First-principles data

crystal  space group  case  functional  remark  result
a-In–Ga–Zn–O with cation ratio In:Ga:Zn = 3:1:1  -  O atom (bonded to 3 In and 1 Ga; 2.84 Å from the defect) at an O vacancy with one H 3.6 Å away (charge -1; as H on metal; the missing O was bonded to 3 In; the metals nearest to the vacant site are Ga at 1.7 Å, In at 1.7 Å, In at 2.3 Å, In at 3.1 Å and In at 3.1 Å)  r2SCAN meta-GGA  such values missed their lab check; a learned potential made the glass; it may ionize in a larger cell; metals trap two of the electrons, and in HSE06 such forms are almost never as stable as charge +1  C_Q(¹⁷O) -3.07 MHz; EFG asymmetry parameter η 0.86
initially bare Cu₂O(111) with 0.8 O per nm² removed and 2 Cl put in place of each  -  removal of one surface atom as CuCl(g), 1.24 nm^2 surface supercell  rev-vdW-DF2//r2SCAN+rVV10  not checked against measurements; a rebuilt layer, which a real surface needn't reach; an upper bound; its electronic state is in doubt  ΔE_rem (minimum over sites found, any ligands supplied by the surface) 3.06 eV
a-In–Ga–Zn–O with cation ratio In:Ga:Zn = 3:2:1  -  Ga atom (bonded to 4 O; 3.69 Å from the defect) at an O vacancy holding one H (charge -1; as H on metal; the missing O was bonded to 2 In and 2 Ga; nearest metals Ga at 1.6 Å, Ga at 1.7 Å, In at 2.5 Å, In at 2.9 Å and In at 3.5 Å)  r2SCAN meta-GGA  not checked against measurements; a learned potential made the glass; metals trap two of the electrons, and in HSE06 such forms are almost never as stable as charge +1; includes a lasting rearrangement of the glass; without the cell's charged background, about 0.2 eV higher per unit of positive charge; with the core hole its sign may differ  initial-state chemical shift of the Ga 1s binding energy from its mean in the defect-free film 0.28 eV; defect-induced initial-state shift in the Ga 1s binding energy of the same atom 0.06 eV
a free-standing (011) film of 8 cation layers cut from antipolar orthorhombic (Pbca) Hf0.5Zr0.5O2  -  indexed on a 10.0 × 5.2 × 5.1 Å cell, Hf and Zr in alternate planes, with 3 H2O taken up on each face per 73 Å² cell  r2SCAN+rVV10  not checked against measurements; sensitive to the arrangement of H  effective coordination number (ECN) in cation layer 7, counting from the face with higher E_vac 6.9; effective coordination number (ECN) in cation layer 8, counting from the face with higher E_vac 5.8
Si cluster model SiH(SiH₃)F-H undergoing Si-H oxidation by aqueous HO₂⁻  -  3 additional explicit water molecules, 1 M etchant, stepwise oxidation  r2SCAN-D4/SMD//B3LYP-D4  this method missed its lab check  overall free-energy barrier ΔG‡ (25 °C, largest climb from the reactants or any earlier minimum) 18.2 kJ/mol; per-bond log10 TST rate (rate in s⁻¹) for 1 M etchant at T = 25 °C 9.6
amorphous indium-zinc oxide (5:1 In:Zn)  -  O atom (bonded to 4 In; 2.79 Å from the defect) at an O vacancy holding one H (charge +1; as H on metal; the missing O was bonded to 2 In and 1 Zn; nearest metals Zn at 1.9 Å, In at 2.2 Å, In at 2.5 Å, Zn at 3.2 Å and In at 3.2 Å)  LAK on r2SCAN geometries  such values missed their lab check; a learned potential made the glass; the sign means little, as η is near 1  C_Q(¹⁷O) 3.33 MHz
the reaction Al(N(CH3)2)3* + ZrCp2Cl2* → Al(N(CH3)2)3Cl* + ZrCp2Cl* on Al-terminated D023-ZrAl3(110)  -  -  r2SCAN+rVV10//rev-vdW-DF2  the same calculation in rev-vdW-DF2 missed its lab check  ΔE‡ from the separately adsorbed reactants 1.28 eV
reaction Ni(dmap)* → Ni* + dmap* on Ni/Si-terminated NiSi(111) precovered with 10.4 O per nm²  -  1.16 nm² cell, dmap: 1-dimethylamino-2-propoxide  rev-vdW-DF2  this method missed its lab check on clean surfaces' barriers; the surface itself rearranges; the layer rearranges into a lower form than its reference; an adsorbed atom has sunk below the surface; the layer has a lower arrangement that the search missed; the search may have missed a lower arrangement of the layer; may include a further rebuilding of the surface; only an estimate, as no saddle converged  reverse activation energy relative to the separately adsorbed products 1.38 eV
V_O–2H complex near the interface of a-SiO₂ on a-InGaZnO₄  -  a-SiO₂ side of interface 2, d = 5.6 Å  HISS  one site in one model; the passivant doesn't stay bonded at the defect; includes a wider rearrangement of the stack; an unsure charge correction; its depth differs with its charge; not checked against measurements  ΔE of the passivation reaction with H₂ molecules as reference, EF = midgap of a-InGaZnO₄ (ΔE < 0 exothermic) -4.08 eV
migration of the H atom deeper into Mo at its (111) surface  -  initial state: most stable subsurface site down to 2.15 Å, final state: most stable site 2.15–4.3 Å deep, moving atom: the most weakly adsorbed of 8 H per cell (15.5 nm⁻²), others remain adsorbed  BEEF-vdW on rescaled rev-vdW-DF2 geometries  not checked against measurements; the saddle leads to a state with another adatom moved  overall activation energy (no ZPE) 0.30 eV
unmodified anatase TiO₂(001)  -  etch step HCl(g) → Cl (on 1 Ti) + H (on 1 O), with the surface's Ti-O parted (HCl splitting its H-Cl bond, starting over Ti and O), 1.28 nm^2 surface supercell  rev-vdW-DF2//r2SCAN+rVV10  not checked against measurements; other bonds change too; the surface is metastable, as it has a lower form  reaction energy of the same dissociation from separated reactants to the lowest-energy product found (bonding may differ from the equation) -2.04 eV
orthorhombic antipolar Hf₀.₅Zr₀.₅O₂ (space group No. 61, Pbca) containing zinc on 3.12% of its cation sites and charge-balancing oxygen vacancies on 1.56% of its O sites  -  εxx = εyy = +2% referred to the polar phase's (001) plane, this phase's own lowest-energy orientation, one SQS realization, Zr₁₆Hf₁₅ZnO₆₃  r2SCAN meta-GGA  not checked against measurements  minimum pseudocubic lattice parameter 4.952 Å; intermediate pseudo-cubic cell parameter 5.150 Å; long-axis lattice parameter of the pseudocubic cell 5.366 Å
2H-WS2  P63/mmc  N on S's site, 2H polytype, at the measured lattice, charge 0, C3v symmetry, local vibrational mode: the 2nd highest of 3, 2-fold degenerate  r2SCAN meta-GGA  -  kinetic energy distribution (KED) fraction for the N atom in the defect 0.96
ligand-exchange reaction SiH₂(CH₃)[N(CH₃)₂] + SiH₄ → SiH₃N(CH₃)₂ + SiH₃CH₃ in the gas phase  -  -  PW6B95-D3(BJ)//ωB97X-D3(BJ)  not checked against measurements  H(products) − H(reactants) at 298 K 5.5 kJ/mol
interstitial H near the interface of amorphous Al2O3 on ZnO(11-20)  -  1.9 Å inside a-Al₂O₃ from interface 1, coordinated by 1 O (q = +1) or 1 Al (q = -1)  HSE06 hybrid DFT  one site in one model; one charge is only metastable; this method missed its lab check  thermodynamic charge-state transition energy (+1/0) from the valence band top of ZnO 5.45 eV; trap level (+1/0) below EC of ZnO -2.93 eV; thermodynamic transition level ε(+1/0) relative to the valence band maximum of amorphous Al₂O₃ 5.30 eV; (+1/0) charge transition level below the CBM of amorphous Al₂O₃ 0.14 eV; thermodynamic charge-state transition energy (+1/-1) from the valence band top of ZnO 3.58 eV; trap level (+1/-1) below EC of ZnO -1.05 eV
Ge-I  -  substitutional platinum dopant, at the measured lattice, charge -1, spin 1/2, about Cs symmetry, nucleus: Ge with 4 Ge at 2.44 to 2.46 Å, 3.87 Å from the atom with the most spin, mean of 2 alike  HSE06 hybrid DFT  sensitive to the k-mesh; rough, as it's sensitive to the k-mesh; the isotropic part lacks core polarization  ⁷³Ge hyperfine principal value A1 (ordered by increasing magnitude) -11.9 MHz; germanium-73 hyperfine tensor eigenvalue with the middle absolute value -12.1 MHz; largest-magnitude principal value of the ⁷³Ge hyperfine tensor -15.4 MHz
a single Co adatom at a close-packed step of V(110)  -  -  transition-state theory on PBEsol  the same calculation in r2SCAN+rVV10 missed its lab check on barriers; the adatom is metastable, as it's lower once it enters or rearranges the surface; functionals disagree on its spin  adatom jump rate per path on the terrace at 25 °C 5.6e+06 s⁻¹; adatom jump rate per path on the terrace at 100 °C 7.5e+07 s⁻¹; adatom jump rate per path on the terrace at 250 °C 1.4e+09 s⁻¹; adatom jump rate per path on the terrace at 400 °C 7.5e+09 s⁻¹
nitrogen-containing Σ = 7 (321)[-111] symmetrical tilt boundary in body-centred cubic W  -  interstitially segregated, 2.66 solute atoms per square nanometre  r2SCAN meta-GGA  -  minimum N–W separation 2.04 Å; Bader charge qB of the N impurity -1.52 e; grain boundary expansion relative to the clean boundary, measured along the boundary normal 0.08 Å
amorphous indium-zinc oxide (1:3 In:Zn)  -  O atom (bonded to 3 In; 2.57 Å from the defect) at interstitial H (charge -1; as a hydroxyl; nearest metals In at 2.4 Å, In at 2.5 Å, Zn at 2.6 Å, Zn at 2.8 Å and In at 3.0 Å)  r2SCAN meta-GGA  such values missed their lab check; a learned potential made the glass; it may ionize in a larger cell; metals trap two of the electrons, and in HSE06 such forms are almost never as stable as charge +1  C_Q(¹⁷O) 4.21 MHz; EFG asymmetry parameter η 0.81
fourth intermediate in the aqueous cleavage of the Si-N bond of Si(NH2)2(OH)-NH2 (a cluster model of silicon nitride) by F⁻  -  3 further explicit waters, etchant at 1 mol/L, associative path; at this point: adduct  B3LYP-D4/C-PCM  -  Si–N(leaving group) distance 1.772 Å; Si–F bond distance (new bond) 1.735 Å; angle between the newly formed bond and the leaving-group bond 91 degrees
interstitial Si in amorphous Ni₅₅W₄₅  -  relaxation started from the biggest holes in the network, averaged over sites  RPBE on r2SCAN geometries  not checked against measurements; a learned potential made the glass  solution energy with bulk silicon as the reference state -0.93 eV; solution energy at the transition state of the lowest-barrier hop (bulk Si reference) 0.42 eV
(10-10) surface of AlN with one NH₂ group bound to each outermost aluminum atom and one hydrogen atom to each outermost nitrogen atom  -  surface N atom (bonded to 3 Al, and to Zn of the adsorbate; 1.8 Å below the adsorbate-free surface's top heavy atom) beside the adsorbed product of the step N-H* + ZnEt2 → N-ZnEt* + C2H6, θ = 1.08 nm⁻²  r2SCAN ΔSCF on r2SCAN+rVV10 geometries  its lab check passed, but had no case like this; the product may have lower forms  N 1s binding energy (referenced to the vacuum level of the adsorbate-free surface, calibrated to one measured line) 400.70 eV; N 1s chemical shift referenced to the substrate's own N 1s line -0.16 eV; initial-state N 1s chemical shift referenced to the substrate signal -0.09 eV; final-state relaxation term in BE(N 1s) − BE(substrate N 1s) -0.07 eV
a-In–Ga–Zn–O with cation ratio In:Ga:Zn = 1:3:6  -  Zn atom (bonded to 4 O; 3.23 Å from the defect) at interstitial H (charge -1; as H on metal; nearest metals Zn at 1.6 Å, Zn at 1.7 Å, Zn at 2.8 Å, Zn at 2.8 Å and Ga at 2.9 Å)  r2SCAN meta-GGA  such values missed their lab check; a learned potential made the glass; usually not the lowest form at this charge; includes a lasting rearrangement of the glass  ⁶⁷Zn quadrupolar coupling constant C_Q 33.2 MHz; EFG asymmetry parameter η 0.54
(101)-oriented alpha-cristobalite SiO₂ with 4.9 Q3 Si-OH surface sites per nm²  -  band of the bend of OH bonded to Si (mixed with the Si-O stretch of OH bonded to Si; motion of the slab's own bonds; one mode per cell) at the reacting site before the step O-H* + Hf(MeCp)2Me(OMe) → O-Hf(MeCp)2(OMe)* + CH4, supercell cross-section 1.6 nm²  r2SCAN+rVV10  -  participation of the named motion in the band 61 %